Computed values

| Crystal | Space group | System | Functional | Remark | Result |
|---|---|---|---|---|---|
| ordered HgSn0.5Si0.5As2 | I-4, No. 82 | -1% equibiaxial strain in (001) | PET-MAD-S 1.6 (machine-learned potential) | - | E_strained − E_unstrained 1.178 meV per atom; average in-plane stress (tensile positive) -0.749 GPa |
| Cd2Hg2ZnSe5 | R3m | -1.2% biaxial strain in the (10-10) plane | r2SCAN | - | E_strained − E_unstrained 1.854 meV per atom; average in-plane stress (tensile positive) -0.888 GPa |
| ordered Ga0.75Al0.25P0.25As0.75 | Pmm2, No. 25 | +1.5% equibiaxial strain in (001) | PBEsol | - | E_strained − E_unstrained 3.547 meV per atom; average in-plane stress (tensile positive) 1.687 GPa |
| BeZn3S4 | R3m, No. 160 | uniaxial [1-100] strain of +2.4%, laterally clamped | PET-OMat-S (machine-learned potential) | - | E_strained − E_unstrained 4.074 meV per atom; σ_uniaxial (tensile > 0) 2.837 GPa |
| CsCuSe | Cmcm, No. 63 | uniaxial [100] strain of +2.4%, laterally clamped | r2SCAN | - | E_strained − E_unstrained 1.444 meV per atom; σ_uniaxial (tensile > 0) 0.517 GPa |
| CsLi2BiBr6 | R-3, No. 148 | -1% equibiaxial strain in (10-10) | r2SCAN | - | E_strained − E_unstrained 0.583 meV per atom; average in-plane stress (tensile positive) -0.252 GPa |
| SrThBr6 | R-3, No. 148 | +2% (0001) biaxial strain, out-of-plane dimension fixed | r2SCAN | - | E_strained − E_unstrained 2.027 meV per atom; average in-plane stress (tensile positive) 0.382 GPa |
| LiVF6 | C2/m, No. 12 | +1.2% axial strain in the [001] direction | r2SCAN | - | E_strained − E_unstrained 0.169 meV per atom; σ_uniaxial (tensile > 0) 0.356 GPa |
| RuAsTe | P21/c, No. 14 | +5.4% [100]/[010] shear strain | PBEsol | - | E_strained − E_unstrained 18.53 meV per atom; tangential stress 5.619 GPa |
| HfO2 | P42/nmc | +2% uniaxial strain along [110] | PET-OMat-S (machine-learned potential) | - | E_strained − E_unstrained 5.824 meV per atom; σ_uniaxial (tensile > 0) 8.294 GPa |
| KTaO3 | Pm-3m | +1.5% biaxial strain in the (110) plane, other dimensions held | r2SCAN | - | E_strained − E_unstrained 8.172 meV per atom; average in-plane stress (tensile positive) 7.021 GPa |
| ordered RhBiSe0.75S0.25 | R3, No. 146 | -0.8% axial strain in the [11-20] direction | r2SCAN | - | E_strained − E_unstrained 0.619 meV per atom; σ_uniaxial (tensile > 0) -1.208 GPa |
| WAs2 | C2/m, No. 12 | +2.4% equibiaxial strain in (010) | PET-OMat-S (machine-learned potential) | - | E_strained − E_unstrained 16.59 meV per atom; average in-plane stress (tensile positive) 6.081 GPa |
| Ge3Ga3Sb3SeS2 | P31m, No. 157 | +2% axial strain in the [11-20] direction | MACE-MPA-0+D3(BJ) (machine-learned potential) | - | E_strained − E_unstrained 1.179 meV per atom; σ_uniaxial (tensile > 0) 0.722 GPa |
| Mg2SSe | P-4m2 | +2.4% uniaxial strain along [001], other dimensions held | PBEsol | - | E_strained − E_unstrained 2.707 meV per atom; σ_uniaxial (tensile > 0) 1.506 GPa |
| CaBi2SnO6 | R3, No. 146 | +0.5% axial strain in the [11-20] direction | PBEsol | - | E_strained − E_unstrained 0.090 meV per atom; σ_uniaxial (tensile > 0) 0.394 GPa |
| YSH | P63/mmc | +2% biaxial strain in the (11-20) plane | LDA | - | E_strained − E_unstrained 7.045 meV per atom; average in-plane stress (tensile positive) 4.303 GPa |
| LaBiAl2O6 | R3, No. 146 | +3% equibiaxial strain in (0001) | LDA | - | E_strained − E_unstrained 24.88 meV per atom; average in-plane stress (tensile positive) 11.93 GPa |
| ZnAl2O4 spinel | Fd-3m, No. 227 | -3% (110) biaxial strain, out-of-plane dimension fixed | r²SCAN+D3(BJ)-ATM | - | E_strained − E_unstrained 28.94 meV per atom; average in-plane stress (tensile positive) -17.52 GPa |
| Sr2MgSb2 | Cmc21, No. 36 | -0.8% axial strain in the [001] direction | AM05 | - | E_strained − E_unstrained 0.170 meV per atom; σ_uniaxial (tensile > 0) -0.177 GPa |
| ordered ZnS0.5Se0.5 | P3m1, No. 156 | +0.5% equibiaxial strain in (0001) | Stillinger-Weber (force field) | - | E_strained − E_unstrained 0.465 meV per atom; average in-plane stress (tensile positive) 0.639 GPa |
| YSi2 | P6/mmm, No. 191 | +1.2% axial strain in the [1-100] direction | SCAN+rVV10 | doubtful | E_strained − E_unstrained -3.353 meV per atom |
| Li3Cl2At | Imm2, No. 44 | -2.4% equibiaxial strain in (001) | r2SCAN | - | E_strained − E_unstrained 1.577 meV per atom; average in-plane stress (tensile positive) -0.453 GPa |
| ordered Ba0.8Sr0.2O | I4/m, No. 87 | +1.12% [110]/[001] shear strain | PBEsol | - | E_strained − E_unstrained 0.285 meV per atom; tangential stress 0.411 GPa |